Q: What does transition-state theory with Eckart tunneling on r2SCAN-D4//ωB97X-D3(BJ) give for the gas-phase ligand transfer Sb(N(CH₃)₂)3 + Al(CH₃)₃ -> Sb(N(CH₃)₂)2(CH₃) + Al(N(CH₃)₂)(CH₃)₂ (remark: not checked against measurements; overstated, as the saddle lies below the reactants)?
A: The log10(k∞/cm³ molecule⁻¹ s⁻¹) at 100 °C is -14.0, the log10(k∞/cm³ molecule⁻¹ s⁻¹) at 200 °C is -14.5, the log10(k∞/cm³ molecule⁻¹ s⁻¹) at 300 °C is -14.7 and the log10(k∞/cm³ molecule⁻¹ s⁻¹) at 400 °C is -14.8.

Task: estimate the transition-state theory with Eckart tunneling on PW6B95-D3(BJ)//ωB97X-D3(BJ) result for the gas-phase ligand-exchange reaction TiF₄ + SiCl(CH₃)₃ → TiClF₃ + SiF(CH₃)₃ (remark: not checked against measurements).
Answer: log10(k∞/cm³ molecule⁻¹ s⁻¹) at 100 °C -24.4, log10(k∞/cm³ molecule⁻¹ s⁻¹) at 200 °C -22.4, log10(k∞/cm³ molecule⁻¹ s⁻¹) at 300 °C -21.1 and log10(k∞/cm³ molecule⁻¹ s⁻¹) at 400 °C -20.1

Task: estimate the transition-state theory with Eckart tunneling on PBE0-D3(BJ)//ωB97X-D3(BJ) result for the gas-phase protolysis Co(acac)2 + HI → Co(acac)I + Hacac (Hacac: acetylacetone (enol), acac: acetylacetonate) (remark: the same calculation in ωB97M-V missed its lab check on rates; overstated, as the saddle lies below the reactants).
Answer: log10(k∞/cm³ molecule⁻¹ s⁻¹) at 100 °C -11.7, log10(k∞/cm³ molecule⁻¹ s⁻¹) at 200 °C -12.1, log10(k∞/cm³ molecule⁻¹ s⁻¹) at 300 °C -12.3 and log10(k∞/cm³ molecule⁻¹ s⁻¹) at 400 °C -12.4

Task: estimate the transition-state theory with Eckart tunneling on ωB97M-V//ωB97X-D3(BJ) result for the gas-phase abstraction Cu(P(CH3)3)Cp + Cl → Cu(P(CH2)(CH3)2)Cp + HCl (remark: not checked against measurements; overstated, as the saddle lies below the reactants; the pair may be trapped as a complex).
Answer: log10(k∞/cm³ molecule⁻¹ s⁻¹) at 100 °C -9.8, log10(k∞/cm³ molecule⁻¹ s⁻¹) at 200 °C -10.2, log10(k∞/cm³ molecule⁻¹ s⁻¹) at 300 °C -10.4 and log10(k∞/cm³ molecule⁻¹ s⁻¹) at 400 °C -10.6

Q: What does transition-state theory with Eckart tunneling on PBE0-D3(BJ)//ωB97X-D3(BJ) give for the gas-phase reaction Hf(N(CH3)2)3Cp + SiH(NH2)3 → HfH(N(CH3)2)3 + Si(NH2)3(cyclo[CHCHCHCHCH]) (second reactant: a molecular model of a hydride on nitride; surface modeled: silicon nitride) (remark: not checked against measurements; another of the model's groups binds in the highest saddle, which may lie too low)?
A: The log10(k∞/cm³ molecule⁻¹ s⁻¹) at 100 °C is -33.8, the log10(k∞/cm³ molecule⁻¹ s⁻¹) at 200 °C is -30.3, the log10(k∞/cm³ molecule⁻¹ s⁻¹) at 300 °C is -28.0 and the log10(k∞/cm³ molecule⁻¹ s⁻¹) at 400 °C is -26.3.

Q: What does transition-state theory with Eckart tunneling on PW6B95-D3(BJ)//ωB97X-D3(BJ) give for the gas-phase reaction Ru(cyclo[CHCHCHCHN])(EtCp) + SiF(OSiH3)3 → Ru(cyclo[CHCHCHCHN])F + Si(OSiH3)3(cyclo[C(CH2CH3)CHCHCHCH]) (second reactant: a molecular model of a fluoride; surface modeled: silica) (remark: not checked against measurements; in ωB97M-V at 300 °C it's limited by the products' separation, so only an upper bound)?
A: The log10(k∞/cm³ molecule⁻¹ s⁻¹) at 100 °C is -64.6, the log10(k∞/cm³ molecule⁻¹ s⁻¹) at 200 °C is -52.8, the log10(k∞/cm³ molecule⁻¹ s⁻¹) at 300 °C is -45.1 and the log10(k∞/cm³ molecule⁻¹ s⁻¹) at 400 °C is -39.7.

Q: What does transition-state theory with Eckart tunneling on PBE0-D3(BJ)//ωB97X-D3(BJ) give for Ta(CH₃)₃Cl₂ + N₂H₄ → Ta(NH₂NH)(CH₃)₃Cl + HCl (gas-phase protonolysis) (remark: the same calculation in ωB97M-V missed its lab check on rates; one step's saddle wasn't found in DFT)?
A: The log10(k∞/cm³ molecule⁻¹ s⁻¹) at 100 °C is -13.8, the log10(k∞/cm³ molecule⁻¹ s⁻¹) at 200 °C is -13.8, the log10(k∞/cm³ molecule⁻¹ s⁻¹) at 300 °C is -13.9 and the log10(k∞/cm³ molecule⁻¹ s⁻¹) at 400 °C is -13.9.

Q: What does transition-state theory with Eckart tunneling on PW6B95-D3(BJ)//ωB97X-D3(BJ) give for the gas-phase ligand-exchange reaction RuOF₄ + Al(CH₃)₂Cl → RuOClF₃ + Al(CH₃)₂F (remark: not checked against measurements; overstated, as the saddle lies below the reactants)?
A: The log10(k∞/cm³ molecule⁻¹ s⁻¹) at 100 °C is -9.8, the log10(k∞/cm³ molecule⁻¹ s⁻¹) at 200 °C is -10.6, the log10(k∞/cm³ molecule⁻¹ s⁻¹) at 300 °C is -11.2 and the log10(k∞/cm³ molecule⁻¹ s⁻¹) at 400 °C is -11.7.

Task: estimate the transition-state theory with Eckart tunneling on PBE0-D3(BJ)//ωB97X-D3(BJ) result for SiH₂Cl₂ + CH₃C(O)OH → SiH₂ClOC(CH₃)(O) + HCl (gas-phase protonolysis) (remark: the same calculation in ωB97M-V missed its lab check on rates).
Answer: log10(k∞/cm³ molecule⁻¹ s⁻¹) at 100 °C -21.5, log10(k∞/cm³ molecule⁻¹ s⁻¹) at 200 °C -20.2, log10(k∞/cm³ molecule⁻¹ s⁻¹) at 300 °C -19.2 and log10(k∞/cm³ molecule⁻¹ s⁻¹) at 400 °C -18.6

Q: What does transition-state theory with Eckart tunneling on PBE0-D3(BJ)//ωB97X-D3(BJ) give for the gas-phase protolysis SiH(N(CH3)2)3 + HI → SiHI(N(CH3)2)2 + HN(CH3)2 (remark: the same calculation in ωB97M-V missed its lab check on rates; overstated, as the saddle lies below the reactants)?
A: The log10(k∞/cm³ molecule⁻¹ s⁻¹) at 100 °C is -11.5, the log10(k∞/cm³ molecule⁻¹ s⁻¹) at 200 °C is -12.1, the log10(k∞/cm³ molecule⁻¹ s⁻¹) at 300 °C is -12.5 and the log10(k∞/cm³ molecule⁻¹ s⁻¹) at 400 °C is -12.7.

Task: estimate the transition-state theory with Eckart tunneling on PBE0-D3(BJ)//ωB97X-D3(BJ) result for the oxidative addition reaction RhH(CO)₃ + CH₃OH → RhH₂(CH₃O)(CO)₃ in the gas phase (remark: the same calculation in ωB97M-V missed its lab check on rates; may be far slower at low pressure).
Answer: log10(k∞/cm³ molecule⁻¹ s⁻¹) at 100 °C -35.9, log10(k∞/cm³ molecule⁻¹ s⁻¹) at 200 °C -31.4, log10(k∞/cm³ molecule⁻¹ s⁻¹) at 300 °C -28.4 and log10(k∞/cm³ molecule⁻¹ s⁻¹) at 400 °C -26.3

Task: estimate the transition-state theory with Eckart tunneling on r2SCAN-D4//ωB97X-D3(BJ) result for Rh(CH₂CHCH₂)(CO)₂ + CH₃SH → Rh(CH₃S)(CO)₂ + CH₃CHCH₂ (gas-phase protonolysis) (remark: the same calculation in ωB97M-V missed its lab check on rates).
Answer: log10(k∞/cm³ molecule⁻¹ s⁻¹) at 100 °C -16.6, log10(k∞/cm³ molecule⁻¹ s⁻¹) at 200 °C -16.2, log10(k∞/cm³ molecule⁻¹ s⁻¹) at 300 °C -15.9 and log10(k∞/cm³ molecule⁻¹ s⁻¹) at 400 °C -15.7

Q: What does transition-state theory with Eckart tunneling on PBE0-D3(BJ)//ωB97X-D3(BJ) give for Hf(OH)Cl₃ + H₂O → Hf(OH)₂Cl₂ + HCl (gas-phase protonolysis) (remark: the same calculation in ωB97M-V missed its lab check on rates)?
A: The log10(k∞/cm³ molecule⁻¹ s⁻¹) at 100 °C is -15.6, the log10(k∞/cm³ molecule⁻¹ s⁻¹) at 200 °C is -15.0, the log10(k∞/cm³ molecule⁻¹ s⁻¹) at 300 °C is -14.6 and the log10(k∞/cm³ molecule⁻¹ s⁻¹) at 400 °C is -14.2.

Q: What does transition-state theory with Eckart tunneling on PBE0-D3(BJ)//ωB97X-D3(BJ) give for SiH₂Cl₂ + H₂ → SiH₃Cl + HCl (gas-phase protonolysis) (remark: the same calculation in ωB97M-V missed its lab check on rates)?
A: The log10(k∞/cm³ molecule⁻¹ s⁻¹) at 100 °C is -39.9, the log10(k∞/cm³ molecule⁻¹ s⁻¹) at 200 °C is -33.9, the log10(k∞/cm³ molecule⁻¹ s⁻¹) at 300 °C is -30.0 and the log10(k∞/cm³ molecule⁻¹ s⁻¹) at 400 °C is -27.3.

Q: What does transition-state theory with Eckart tunneling on r2SCAN-D4//ωB97X-D3(BJ) give for the gas-phase addition MoO2Br2 + SiCl(CH3)3 → MoO(Si(CH3)3(O))Br2Cl (remark: not checked against measurements; may be far slower at low pressure)?
A: The log10(k∞/cm³ molecule⁻¹ s⁻¹) at 100 °C is -27.3, the log10(k∞/cm³ molecule⁻¹ s⁻¹) at 200 °C is -24.8, the log10(k∞/cm³ molecule⁻¹ s⁻¹) at 300 °C is -23.2 and the log10(k∞/cm³ molecule⁻¹ s⁻¹) at 400 °C is -22.1.

Q: What does transition-state theory with Eckart tunneling on ωB97M-V//ωB97X-D3(BJ) give for the gas-phase ligand-exchange reaction NbBr₅ + SiH(CH₃)₃ → NbHBr₄ + SiBr(CH₃)₃ (remark: not checked against measurements)?
A: The log10(k∞/cm³ molecule⁻¹ s⁻¹) at 100 °C is -20.1, the log10(k∞/cm³ molecule⁻¹ s⁻¹) at 200 °C is -19.1, the log10(k∞/cm³ molecule⁻¹ s⁻¹) at 300 °C is -18.4 and the log10(k∞/cm³ molecule⁻¹ s⁻¹) at 400 °C is -17.9.

Task: estimate the transition-state theory with Eckart tunneling on r2SCAN-D4//ωB97X-D3(BJ) result for gas-phase silyl group transfer between Pt(CH₃)₂(CO)₂ and Si₂H₆ producing Pt(SiH₃)(CH₃)(CO)₂ and SiH₃CH₃ (remark: not checked against measurements; a far lower saddle may exist).
Answer: log10(k∞/cm³ molecule⁻¹ s⁻¹) at 100 °C -28.7, log10(k∞/cm³ molecule⁻¹ s⁻¹) at 200 °C -25.9, log10(k∞/cm³ molecule⁻¹ s⁻¹) at 300 °C -24.0 and log10(k∞/cm³ molecule⁻¹ s⁻¹) at 400 °C -22.7

Q: What does transition-state theory with Eckart tunneling on PBE0-D3(BJ)//ωB97X-D3(BJ) give for the reaction of Ni(tmeda)Cl₂ with Cl in the gas phase to form Ni(CH₃N(CH₃)CH₂CHN(CH₃)CH₃)Cl₂ + HCl (tmeda: tetramethylethylenediamine) (remark: not checked against measurements; spin-contaminated; part of the path wasn't followed, so the barrier may be higher; overstated, as the saddle lies below the reactants)?
A: The log10(k∞/cm³ molecule⁻¹ s⁻¹) at 100 °C is -9.4, the log10(k∞/cm³ molecule⁻¹ s⁻¹) at 200 °C is -9.4, the log10(k∞/cm³ molecule⁻¹ s⁻¹) at 300 °C is -9.3 and the log10(k∞/cm³ molecule⁻¹ s⁻¹) at 400 °C is -9.3.

Task: estimate the transition-state theory with Eckart tunneling on r2SCAN-D4//ωB97X-D3(BJ) result for the gas-phase protolysis Ru(Me-amd)2(CO)2 + HI → Ru(Me-amd)I(CO)2 + HMe-amd (HMe-amd: N,N'-dimethylacetamidine, Me-amd: N,N'-dimethylacetamidinate) (remark: the same calculation in ωB97M-V missed its lab check on rates; overstated, as the saddle lies below the reactants; the pair may be trapped as a complex).
Answer: log10(k∞/cm³ molecule⁻¹ s⁻¹) at 100 °C -9.7, log10(k∞/cm³ molecule⁻¹ s⁻¹) at 200 °C -10.1, log10(k∞/cm³ molecule⁻¹ s⁻¹) at 300 °C -10.7 and log10(k∞/cm³ molecule⁻¹ s⁻¹) at 400 °C -11.2

Q: What does transition-state theory with Eckart tunneling on ωB97M-V//ωB97X-D3(BJ) give for Ta(CH₃)₃Cl₂ + N₂H₄ → Ta(NH₂NH)(CH₃)₂Cl₂ + CH₄ (gas-phase protonolysis) (remark: this method missed its lab check on rates)?
A: The log10(k∞/cm³ molecule⁻¹ s⁻¹) at 100 °C is -18.9, the log10(k∞/cm³ molecule⁻¹ s⁻¹) at 200 °C is -18.3, the log10(k∞/cm³ molecule⁻¹ s⁻¹) at 300 °C is -17.8 and the log10(k∞/cm³ molecule⁻¹ s⁻¹) at 400 °C is -17.4.

Task: estimate the transition-state theory with Eckart tunneling on PBE0-D3(BJ)//ωB97X-D3(BJ) result for the gas-phase oxygen atom transfer (OAT) reaction of NiCl₂ with N₂O forming NiOCl₂ and N₂ (remark: the same calculation in ωB97M-V missed its lab check on rates; needs a change of spin, so may be far slower; a path in another spin may be far faster; a far lower saddle may exist).
Answer: log10 of the rate constant in cm³ molecule⁻¹ s⁻¹ (100 °C, quintet path, high-pressure limit) -47.9, log10 of the rate constant in cm³ molecule⁻¹ s⁻¹ (200 °C, quintet path, high-pressure limit) -40.1, log10 of the rate constant in cm³ molecule⁻¹ s⁻¹ (300 °C, quintet path, high-pressure limit) -34.9 and log10 of the rate constant in cm³ molecule⁻¹ s⁻¹ (400 °C, quintet path, high-pressure limit) -31.2

Q: What does transition-state theory with Eckart tunneling on ωB97M-V//ωB97X-D3(BJ) give for the gas-phase abstraction channel Ir(EtCp)(CO)2 + CH₃ → Ir(cyclo[C(CH₂CH₂)CHCHCHCH])(CO)₂ + CH₄ (remark: not checked against measurements)?
A: The log10(k∞/cm³ molecule⁻¹ s⁻¹) at 100 °C is -20.3, the log10(k∞/cm³ molecule⁻¹ s⁻¹) at 200 °C is -19.1, the log10(k∞/cm³ molecule⁻¹ s⁻¹) at 300 °C is -18.2 and the log10(k∞/cm³ molecule⁻¹ s⁻¹) at 400 °C is -17.5.

Task: estimate the transition-state theory with Eckart tunneling on PW6B95-D3(BJ)//ωB97X-D3(BJ) result for the gas-phase abstraction Cu(hfac)(vtms) + OH → Cu(Si(CH2)(CH3)2(CHCH2))(hfac) + H2O (hfac: hexafluoroacetylacetonate, vtms: vinyltrimethylsilane, SiC5H12) (remark: not checked against measurements; overstated, as the saddle lies below the reactants).
Answer: log10(k∞/cm³ molecule⁻¹ s⁻¹) at 100 °C -9.7, log10(k∞/cm³ molecule⁻¹ s⁻¹) at 200 °C -10.4, log10(k∞/cm³ molecule⁻¹ s⁻¹) at 300 °C -11.0 and log10(k∞/cm³ molecule⁻¹ s⁻¹) at 400 °C -11.3

Q: What does transition-state theory with Eckart tunneling on ωB97M-V//ωB97X-D3(BJ) give for the gas-phase protolysis SiH(OCH3)3 + H2 → SiH2(OCH3)2 + CH3OH (remark: this method missed its lab check on rates)?
A: The log10(k∞/cm³ molecule⁻¹ s⁻¹) at 100 °C is -43.0, the log10(k∞/cm³ molecule⁻¹ s⁻¹) at 200 °C is -36.6, the log10(k∞/cm³ molecule⁻¹ s⁻¹) at 300 °C is -32.4 and the log10(k∞/cm³ molecule⁻¹ s⁻¹) at 400 °C is -29.4.